Simulation summary

r2SCAN+rVV10 predicts that polar orthorhombic (Pca21) ZrO2 with Ba on 6.25% of the cation sites and Nb on 12.5% of the cation sites (zero external stress, random alloy modelled by one Zr26Nb4Ba2O64 SQS) (remark: not checked against measurements) has a Hill average of the bulk modulus, KH of 174 GPa and a VRH shear modulus of 92 GPa. HSE predicts that polar orthorhombic (Pca2_1) Hf0.5Zr0.5O2, La on 12.5% of cation sites, Ti on 6.25% of cation sites, compensating O vacancies on 3.12% of O sites (zero external stress, random alloy modelled by one Hf13Zr13La4Ti2O62 SQS) (remark: not checked against measurements) has a Hill average of the bulk modulus, KH of 179 GPa and a VRH shear modulus of 79 GPa.